1. B$_{2}$Ti (P6/mmm, #191), Zn interstitial migration: DFT-r2SCAN Bader charge of Zn (at the transition state) -0.08 e, magnetic moment of Zn (at the transition state) 0 μB, relaxation volume (at the transition state) 18.9 Å³, shortest Zn-B distance (at the transition state) 1.94 Å, shortest Zn-Ti distance (at the transition state) 2.06 Å
2. alpha-Al$_{2}$O$_{3}$, Co$_{Al}$ center, charge -1, spin 3/2, about C3 symmetry, nucleus: Al with 6 O at 1.89 to 1.93 Å, 2.7 Å from the atom with the most spin: r2SCAN on HSE06 geometries (remark: the isotropic part lacks core polarization) isotropic ²⁷Al hyperfine coupling a -0.18 MHz, axial ²⁷Al hyperfine coupling b (A∥ = a + 2b) 0.93 MHz